DFT results

compound & symmetry & functional & bulk modulus [GPa] \\
\hline
SrCo$_3$P$_3$O$_{12}$ & Imma, orthorhombic & r²SCAN+U & 117 \\
ErFe4B & P6/mmm & r2SCAN & 157 \\
Al$_4$AuCaGe$_2$ & R-3m, rhombohedral & r2SCAN & 76 \\
C$_{16}$H$_{14}$CdO$_7$ & P-1, triclinic & r²SCAN+rVV10 & 28 \\